DFT results

Task: estimate the rev-vdW-DF2 result for a two-dimensional (2D) nanosheet of Ge4SSeTe2.
Answer: harmonic average of the effective mass of holes over crystal directions 0.376 m_0

Task: estimate the DFT-LDA result for HfSi2O6 [C222, orthorhombic] (remark: doubtful).
Answer: harmonic average of the effective mass of holes over crystal directions 1.931 m_0

Task: estimate the DFT-LDA result for Mg2SnSiN4 [I-4, tetragonal] (+3% biaxial strain in the (100) plane, other dimensions held) (remark: doubtful).
Answer: harmonic average of the effective mass of holes over crystal directions 1.073 m_0

Q: What does optB88-vdW give for GaAlAsP [Pm, monoclinic] (-1.5% uniaxial strain along [010])?
A: The harmonic average of the effective mass of holes over crystal directions is 0.225 m_0.

Task: estimate the PBEsol+D3(BJ)-ATM result for GeSiC2 [P-6m2, hexagonal].
Answer: harmonic average of the effective mass of holes over crystal directions 0.496 m_0

Q: What does GGA-PBE give for Y2HfSiO7 [Cm] (+1% uniaxial strain along [001]) (remark: doubtful)?
A: The harmonic average of the effective mass of holes over crystal directions is 1.684 m_0.

Q: What does DFT-LDA give for SnSiC2 [P3m1, trigonal]?
A: The harmonic average of the effective mass of holes over crystal directions is 0.531 m_0.

Q: What does GGA-PBE give for Zn6S5Se [P3m1, trigonal] (-3% biaxial strain in the (0001) plane)?
A: The harmonic average of the effective mass of holes over crystal directions is 0.406 m_0.